First-principles data

Within PBE, AsB₃PSb (P3m1, No. 156) is found to have a hole mass (harmonic mean over directions) of 0.252 m_e, a shear modulus (Hill average) of 111.5 GPa, a Young's modulus (Hill average) of 257.4 GPa, an elastic constant C11 of 279.1 GPa and an elastic constant C12 of 49.13 GPa.
CaO₆Sn₂Sr (Imm2, No. 44) was studied in LDA (remark: doubtful), where its hole mass (harmonic mean over directions) equals 1.944 m_e.
Within PBEsol, N₂OTi₂ (Cmc2₁, No. 36) (remark: doubtful) is found to have a hole mass (harmonic mean over directions) of 1.752 m_e.
Within optB88-vdW, a sheet of SnSSe is found to have a hole mass (harmonic mean over directions) of 0.386 m_e.
SnGeSiN4 (Pm) (-3.6% biaxial strain in the (100) plane) was studied in PBEsol (remark: doubtful), where its hole mass (harmonic mean over directions) equals 2.267 m_e.
Within rev-vdW-DF2, Sc2O2Se (I4/mmm) (at 15 GPa) is found to have a hole mass (harmonic mean over directions) of 0.457 m_e.
K3TaNb2O9 (Cm) was studied in PBEsol (remark: doubtful), where its hole mass (harmonic mean over directions) equals 1.506 m_e.
Within r²SCAN, HgS₆Zn₅ (P3m1, No. 156) is found to have a hole mass (harmonic mean over directions) of 0.599 m_e.